First-principles data

r2SCAN+rVV10 gives Br6 In2 K1 La1 (R3, rhombohedral) an avg. Bader vol. (K) of 21.6 Å3, an avg. Bader vol. (La) of 22.2 Å3, an avg. Bader vol. (In) of 34.4 Å3 and an avg. Bader vol. (Br) of 42.4 Å3.
DFT-r2SCAN predicts that Ge2 Sc1 Zn1 (I4/mmm, tetragonal) has an avg. Bader vol. (Sc) of 11.2 Å3, an avg. Bader vol. (Zn) of 14.9 Å3 and an avg. Bader vol. (Ge) of 21.4 Å3.
DFT-r2SCAN predicts that Sr2CaLa (P4mm) has an avg. Bader vol. (Sr) of 43.2 Å3, an avg. Bader vol. (Ca) of 37.6 Å3 and an avg. Bader vol. (La) of 69.5 Å3.
DFT-r2SCAN predicts that Mg3Pd2Ga (P4/mmm) has an avg. Bader vol. (Mg) of 5.8 Å3, an avg. Bader vol. (Pd) of 27.2 Å3 and an avg. Bader vol. (Ga) of 27.5 Å3.